Simulation summary

crystal & space group & functional & result \\
\hline
Mn3Fe5O12 & P1 & r2SCAN+U & c-axis electron effective mass 7.1 m₀ \\
C20H26O16Zn2 & P-1 & r2SCAN+rVV10 & electron effective mass in a direction tilted 3 degrees from the a axis 2.1 m₀; m$_e$* at 4° from the ab-plane normal 6.6 m₀; electron effective mass at 8° from the b axis 16 m₀ \\
cesium beryllium fluoride Cs$_3$BeF$_5$ & I4/mcm, #140 & r²SCAN & ∂E$_g$/∂p 165 meV/GPa; calculated volumetric deformation potential of the energy gap -4.60 eV; calculated a$_V$ (lowest direct gap) -4.60 eV; bulk modulus of elasticity 27.8 GPa \\
intermetallic Y$_4$Ru$_3$Pt & P4/mmm, #123 & r²SCAN & real part of the dielectric function at 633 nm -3.4; imaginary dielectric function ε$_2$(633 nm) 12 \\